Simulation summary

At the SCAN level, Hf2SnGeO8 (Pm, no. 6) (remark: doubtful: it includes the strain energy of another functional's geometry) shows a formation energy of -2.75 eV atom⁻¹.

According to PBE+D3(BJ), a sheet of TaSe2 (P63/mmc, no. 194) (2 layers) has a density of states N(E) averaged over approximately EF ± 0.2 eV of 0.804 states/eV per atom.

At the DFT (LDA) level, a neutral Ga-on-P antisite in GaP (R-3m) (28-atom cell) shows a net spin magnetization integrated over the cell of 0.001 Bohr magnetons and a highest spin magnetic moment among all atomic sites of 0.000 Bohr magnetons.

According to r2SCAN+rVV10, a V_K^{×} center in K2SbNbO6 (Pmm2, no. 25) (40-atom cell, from the pure elements) (remark: doubtful: it includes the strain energy of another functional's geometry) has a formation energy of 5.29 eV.

At the DFT-HSE06 level, Li4CuFeCl8 (C2/m, no. 12) shows a highest spin magnetic moment among all atomic sites of 3.750 Bohr magnetons.

At the DFT-PBEsol level, the (110) surface of CoPd2Ni (Pmm2) (8.5 Å film) shows a surface energy σ of 1.85 J m-2.

At the HSE06@PBE level, a sheet of HfSn3S8 (P-3m1, no. 164) (2 layers) shows an ionization potential (IP) of 7.36 eV.

According to DFT-PBEsol, zinc-blende GaAs (F-43m) has an arithmetic mean of the Voigt and Reuss shear moduli of 43.02 GPa, an E_VRH of 106.9 GPa, a second-order elastic constant C11 of 108.9 GPa, a second-order elastic constant C12 of 49.09 GPa, a second-order elastic constant C44 of 54.90 GPa and an isotropic Poisson ratio (VRH) of 0.242. When it is measured, the shear modulus is 46.6 GPa, the Young's modulus is 116 GPa, the C11 is 118.1 GPa, the C12 is 53.8 GPa (zinc blende, 300 K), the C44 is 60 GPa (zincblende, 298 K) and the Poisson's ratio is 0.23.

At the DFT-PBEsol level, the (010) surface of Ga2Al3P2As3 (Cm) (7.9 Å film) shows a mean NN distance of 2.370 Å, a slab thickness between the outermost nuclei of 6.539 Å and a minimum atomic pair distance r_min of 2.327 Å.

According to DFT-PBEsol, the (010) surface of Mg2SnO4 (Pbam) (4.9 Å film) has an ionization potential (IP) of 6.23 eV.

At the DFT-PBE level, a D022 VNi3(100) slab (7.1 Å film) shows a mean NN distance of 2.421 Å, a slab thickness between the outermost nuclei of 5.279 Å and a minimum atomic pair distance r_min of 2.402 Å.

At the DFT-PBE level, a Sb2SeTe2(010) slab (Cm, no. 8) (8.4 Å film) shows a surface energy σ of 0.20 J m-2.

According to DFT-PBE, a sheet of Sn3S2Se4 has a calculated largest Eg near the Fermi energy of 0.896 eV and a calculated electronic gap between occupied and empty levels of 0.896 eV.

According to DFT-PBE, an In_Si center (site 2 of 2) in ScSi2NbO8 (I-4m2, no. 119) (1 in 6) has a ΔE_sub of 7.55 eV.

According to DFT-PBE, ZrWS3Se (P3m1, no. 156) (remark: doubtful: the average over energy may be far from the value at the Fermi level itself, and can even change the other way) has a density of states N(E) averaged over approximately EF ± 0.4 eV of 0.239 states/eV per atom.

At the DFT-PBEsol level, a H_i^{×} center in anatase-type IrO2 (30-atom cell, O-rich) shows a formation energy of -0.17 eV.

According to DFT (LDA), a Bi_Sb center in La2Sb (I4/mmm, no. 139) (1 in 10) has a density of states N(E) averaged over approximately EF ± 0.4 eV of 1.128 states/eV per atom.

At the DFT-PBE level, a V_Sn^{×} center in SnSi3 (Pmma, no. 51) (32-atom cell) shows an average outward displacement of the defect's nearest neighbors of -0.330 Å and a maximum displacement of a host atom from its unrelaxed position of 0.525 Å.

At the DFT-PBEsol level, a Sb_Sn center in HfSnO4 (Cmmm, no. 65) (under +3% of biaxial strain in the (001) plane ({001} on the underlying tetragonal axes), 1 in 4) (remark: doubtful) shows a net spin magnetization integrated over the cell of 0.102 Bohr magnetons and a highest spin magnetic moment among all atomic sites of 0.026 Bohr magnetons.

At the PBE+D3(BJ) level, HfPtS4 (P2/m) shows an atomic volume of 19.8 Å³ per atom.

At the DFT-r2SCAN level, RbZnH3 (Pm-3m, no. 221) shows a density of states N(E) averaged over approximately EF ± 0.4 eV of 0.049 states/eV per atom.

According to PET-OMat-S (machine-learned potential), a V_Rh^{×} center in Fe4RhCo3 (P4/mmm, no. 123) (32-atom cell, from the pure elements) has a formation energy of 1.39 eV.

According to DFT-PBEsol, a tetragonal WSi2(110) slab (11.3 Å film) has a density of states N(E) averaged over approximately EF ± 0.2 eV of 0.475 states/eV per atom.

At the HSE06@PBE level, a (100) film of HfO2 (about 9 Å thick, with Sn for the outermost Hf) shows an ionization potential (IP) of 6.74 eV.

According to PET-OMat-S (machine-learned potential), an AgCu2Al3(100) slab (C2, no. 5) (4.5 Å film) has a surface energy σ of 0.65 J m-2.

According to RPBE, Li2MgBi (P4/mmm, no. 123) has a density of states N(E) averaged over approximately EF ± 0.4 eV of 0.261 states/eV per atom.

According to PW91, K3SbO4 (P2/c, no. 13) has a calculated VBM–CBM gap of 2.11 eV.

According to DFT-r2SCAN, an Al2O3(11-20) slab (R3m, no. 160) (4.5 Å film) has a surface energy σ of 1.69 J m-2. In the lab, Al2O3 (phase not stated) shows a mean surface energy of 0.905 J/m² (face).

According to SevenNet-l3i5 (machine-learned potential), BaSrSnTiO6 (Pmm2, no. 25) has a compression modulus of 133 GPa.

According to DFT-PBE, CsCl-type YZn has a density of states N(E) averaged over approximately EF ± 0.4 eV of 0.916 states/eV per atom, a Drude ħω_p (rms average over x, y and z) of 4.161 eV and an orientationally averaged ρλ figure of merit of 10.83 10⁻¹⁶ Ω m².

At the DFT-r2SCAN level, a KLaTi2O6(100) slab (I-42m, no. 121) (5.5 Å film) shows an ionization potential (IP) of 5.24 eV.

According to r2SCAN+D4+SOC, a (11-20) film of ZnSe (about 8 Å thick, with Te for the outermost Se) has an ionization potential (IP) of 5.69 eV.